Calculated properties

Compound	Space group	System	Functional	Remark	Result
Pb3HfNb2O9	Cmmm	+2.4% biaxial strain in the (001) plane	DFT-PBEsol	doubtful	energy relative to the unstrained cell 16.93 meV/atom
In6GaTe6Se	R3m	(0001) biaxial strain, ε = +2%	DFT-PBEsol	doubtful	energy relative to the unstrained cell 4.300 meV/atom
Cd2HgS3	I-4m2	-1% biaxial strain in the (001) plane	Stillinger-Weber (force field)	-	energy relative to the unstrained cell 1.693 meV/atom; mean in-plane stress, positive in tension -1.097 GPa
B2NP	R3m	(11-20) biaxial strain, ε = +0.8%	DFT-PBEsol	-	energy relative to the unstrained cell 1.882 meV/atom; mean in-plane stress, positive in tension 4.409 GPa
SnSiGeO6	P1	(010) biaxial strain, ε = +2.4%	DFT-PBEsol	-	energy relative to the unstrained cell 2.284 meV/atom; mean in-plane stress, positive in tension 1.251 GPa
wurtzite InN	P63mc	+3% uniaxial strain along [0001]	GFN1-xTB (tight binding)	-	energy relative to the unstrained cell 4.848 meV/atom; uniaxial stress, positive in tension 3.006 GPa
KY2CuS4	Cmcm	(001) biaxial strain, ε = +1%	PET-OMAD-S+D3(BJ) (machine-learned potential)	-	energy relative to the unstrained cell 1.601 meV/atom; mean in-plane stress, positive in tension 1.185 GPa
WPCl	-	two-dimensional (2D) nanosheet, biaxially strained in plane by +1%	DFT-PBE	-	energy relative to the unstrained cell 2.218 meV/atom; mean in-plane stress, positive in tension 1.242 N/m
La2C3	I-43d	-1.5% uniaxial strain along [111], other dimensions held	MACE-MPA-0 (machine-learned potential)	-	energy relative to the unstrained cell 1.708 meV/atom; uniaxial stress, positive in tension -2.152 GPa
alpha-quartz silicon dioxide	-	+1% [0001] uniaxial strain	non-SCC DFTB (tight binding)	-	energy relative to the unstrained cell 0.274 meV/atom; uniaxial stress, positive in tension 0.694 GPa
InGa2P3	I-4m2	(110) biaxial strain, ε = +2.25%	DFT-PBEsol	-	energy relative to the unstrained cell 7.694 meV/atom; mean in-plane stress, positive in tension 2.519 GPa
Cu6SeS5	Cm	(010) biaxial strain, ε = -1.6%	PET-OMat-S (machine-learned potential)	-	energy relative to the unstrained cell 3.359 meV/atom; mean in-plane stress, positive in tension -1.946 GPa
InCu7O4	P2/m	+3% uniaxial strain along [001]	DFT-PBE	-	energy relative to the unstrained cell 1.617 meV/atom; uniaxial stress, positive in tension 1.265 GPa
ordered GaP0.8As0.2	R3m	sheared by +3% between the [0001] and [1-100] axes	PET-OMAD-S (machine-learned potential)	-	energy relative to the unstrained cell 2.233 meV/atom; shear stress 1.134 GPa
NaYAsBr	R3m	(0001) biaxial strain, ε = -1%	DFT-PBE	-	energy relative to the unstrained cell 1.571 meV/atom; mean in-plane stress, positive in tension -0.823 GPa
Cr2SeTe	Pmn21	+2.4% uniaxial strain along [100]	MACE-MPA-0 (machine-learned potential)	doubtful	energy relative to the unstrained cell 2.124 meV/atom; uniaxial stress, positive in tension 1.344 GPa
cubic diamond (carbon)	-	(111) biaxial strain, ε = +1%	AIREBO (force field)	-	energy relative to the unstrained cell 4.786 meV/atom; mean in-plane stress, positive in tension 13.26 GPa
ordered PbS0.5Te0.5	Pmm2	(100) biaxial strain, ε = +1.5%	MACE-MPA-0 (machine-learned potential)	-	energy relative to the unstrained cell 2.402 meV/atom; mean in-plane stress, positive in tension 0.762 GPa
lithium indate	R-3m	-1.5% [0001] uniaxial strain	LAK	-	energy relative to the unstrained cell 1.013 meV/atom; uniaxial stress, positive in tension -1.836 GPa
tiemannite (mercuric selenide)	-	(001) biaxial strain, ε = +1.5%	DFT (LDA)	-	energy relative to the unstrained cell 1.354 meV/atom; mean in-plane stress, positive in tension 0.548 GPa
Hf3ZrO8	Pmm2	+0.75% biaxial strain in the (100) plane	PET-OMAD-S+D3(BJ) (machine-learned potential)	-	energy relative to the unstrained cell 1.174 meV/atom; mean in-plane stress, positive in tension 2.276 GPa
PbCdI4	P3m1	(0001) biaxial strain, ε = +2.4%	PET-OMAD-S+D3(BJ) (machine-learned potential)	-	energy relative to the unstrained cell 4.198 meV/atom; mean in-plane stress, positive in tension 0.779 GPa
cubic double perovskite strontium nickel tungstate	-	(111) biaxial strain, ε = -0.8%	MACE-MPA-0 (machine-learned potential)	-	energy relative to the unstrained cell 1.483 meV/atom; mean in-plane stress, positive in tension -2.356 GPa
Zr2Ti2CoPt	C2/m	+2% biaxial strain in the (100) plane	PET-OMat-S (machine-learned potential)	-	energy relative to the unstrained cell 8.382 meV/atom; mean in-plane stress, positive in tension 3.839 GPa
GaB5P6	Cm	(001) biaxial strain, ε = +0.75%	MACE-MPA-0 (machine-learned potential)	-	energy relative to the unstrained cell 1.298 meV/atom; mean in-plane stress, positive in tension 2.131 GPa
WMn3Co4P4	Pm	(100) biaxial strain, ε = +0.75%	SevenNet-0 (machine-learned potential)	-	energy relative to the unstrained cell 0.755 meV/atom; mean in-plane stress, positive in tension 1.396 GPa
MoS2	-	sheet, +2.4% biaxial strain in its plane	non-SCC DFTB+LJ (tight binding)	-	energy relative to the unstrained cell 23.59 meV/atom; mean in-plane stress, positive in tension 4.901 N/m
bismuth telluride chloride	-	two-dimensional (2D) nanosheet, uniaxial ε = -1.6% along the shortest lattice translation	SCAN	-	energy relative to the unstrained cell 1.358 meV/atom; uniaxial stress, positive in tension -0.508 N/m
TiNbN2	P4/mmm	+1% axial strain along [110] at fixed cross-section	PET-MAD-S 1.6 (machine-learned potential)	-	energy relative to the unstrained cell 1.657 meV/atom; uniaxial stress, positive in tension 5.126 GPa
Ge6TeSe5	Cm	-1.2% uniaxial strain along [001]	DFT-PBEsol	-	energy relative to the unstrained cell 0.902 meV/atom; uniaxial stress, positive in tension -0.993 GPa
ordered ZrGe0.5Si0.5O4	P3	-1.5% [11-20] uniaxial strain	CHGNet 0.3.0+D3(BJ) (machine-learned potential)	-	energy relative to the unstrained cell 0.529 meV/atom; uniaxial stress, positive in tension -0.394 GPa
ordered In2S1.5Se1.5	P2/m	(001) biaxial strain, ε = +1.5%	PBE+D3(BJ)	-	energy relative to the unstrained cell 4.081 meV/atom; mean in-plane stress, positive in tension 1.764 GPa